r²SCAN+U gives triclinic NaNi2Al2SbSi2O12 (space group P-1) a magnetic moment of 0.00 μB/atom.
DFT-PBEsol gives rhombohedral RuRh4Pd2 (space group R-3m) a magnetic moment of 0.00 μB/atom.
DFT-r2SCAN predicts that monoclinic Zn4GaAlAs2Se4 (space group P2) has a magnetic moment of 0.00 μB/atom.
r²SCAN+rVV10 predicts that monoclinic TaOI2 (space group C2/m) has a magnetic moment of 0.00 μB/atom.
DFT-r2SCAN predicts that Ni6In2C (space group Fm-3m) has a magnetic moment of 0.00 μB/atom.
r²SCAN+rVV10 predicts that Ge7Si (space group P-43m) has a magnetic moment of 0.00 μB/atom.
DFT-r2SCAN gives cubic Gd2Zr2O7 (space group Fd-3m) a magnetic moment of 0.00 μB/atom.
r²SCAN+rVV10 predicts that rhombohedral Rb2Co3Ni6In6Sn5 (space group R3m) (remark: the magnetic order is undecided) has a magnetic moment of 0.16 μB/atom.
r²SCAN+rVV10 gives TlW2O6F (space group C2) a magnetic moment of 0.00 μB/atom.
DFT-r2SCAN predicts that tetragonal Ti4Al2Bi (space group P4/mmm) has a magnetic moment of 0.06 μB/atom.
r²SCAN+rVV10 gives tetragonal Sr2Nb3Ru8Sn5 (space group I4/mmm) a magnetic moment of 0.00 μB/atom.
r²SCAN+rVV10 gives LiGeSi2As3 (space group Pnma) a magnetic moment of 0.00 μB/atom.
r²SCANh gives Sr7PtSn8O24 (space group P1) a magnetic moment of 0.00 μB/atom.
DFT-r2SCAN predicts that rhombohedral Cd6AuScZrTi7O24 (space group R3) has a magnetic moment of 0.00 μB/atom.
r²SCANh gives monoclinic Y7MnSc4N12 (space group Cm) a magnetic moment of 0.00 μB/atom.
r²SCAN+rVV10 predicts that KLiY2Ge2S6 (space group R-3) has a magnetic moment of 0.00 μB/atom.
DFT-r2SCAN gives Ti8As2S9 (space group C2/m) (remark: the magnetic order is undecided) a magnetic moment of 0.00 μB/atom.
DFT-r2SCAN predicts that orthorhombic LaIn2 (space group Imma) has a magnetic moment of 0.13 μB/atom.
DFT-HSE06 predicts that orthorhombic Ga3AlN4 (space group Cmc21) has a magnetic moment of 0.00 μB/atom.
r²SCAN+rVV10 gives rhombohedral WB4 (space group R-3m) a magnetic moment of 0.00 μB/atom.
r²SCAN+U predicts that Li3FeAl2O6 (space group I-42d) has a magnetic moment of 0.00 μB/atom.
DFT-r2SCAN gives cubic ZrTe3O8 (space group Ia-3) a magnetic moment of 0.00 μB/atom.
DFT-r2SCAN predicts that Ca4AlSi3 (space group Imm2) has a magnetic moment of 0.00 μB/atom.
r²SCAN+D4 predicts that orthorhombic GeSe (space group Cmcm) has a magnetic moment of 0.00 μB/atom.